We ran RPBE on ZrO2 (#14) (baddeleyite-type, a < b < c setting, β = 99°, relaxed (pure) shear on the (011)[100] slip system) (remark: not checked against measurements; the functionals may not fail in the same way) and found that its γ_eng at τ_peak is 9.3 %.

We ran r2SCAN meta-GGA on TiB2 (#191) (AlB2-type crystal, [2-1-10] shear loading on (0001), cell otherwise free to relax) (remark: not checked against measurements) and found that its γ_eng at τ_peak is 28 %.

When MoS2 (#194) (2H phase, sheared along [-12-10] on (10-10), remaining stresses zero) is calculated with r2SCAN+rVV10 (remark: not checked against measurements; in r2SCAN+rVV10 an instability sets in before the peak), the γ_eng at τ_peak is 21 %.

When ZrN (#225) (fully relaxed (001)[100] shear deformation) is calculated with r2SCAN meta-GGA (remark: not checked against measurements), the γ_eng at τ_peak is 30.4 %.

We ran DFT (PBEsol) on WC (#187) (WC-type crystal, [0001] shear loading on (11-20), cell otherwise free to relax) (remark: not checked against measurements) and found that its γ_eng at τ_peak is 21 %.

When BeSe (#216) (fully relaxed (111)[-1-12] shear deformation) is calculated with RPBE (remark: not checked against measurements), the γ_eng at τ_peak is 28 %.

We ran r2SCAN meta-GGA on CoSi2 (Fm-3m) (fluorite-type structure, in shear on (110) along [1-10], other stresses relaxed) (remark: not checked against measurements; in r2SCAN an instability sets in before the peak) and found that its γ_eng at τ_peak is 50.5 %.

When AlAs (F-43m) (in shear on (110) along [001], other stresses relaxed) is calculated with RPBE (remark: not checked against measurements; the crystal gives way abruptly), the γ_eng at τ_peak is 29.8 %.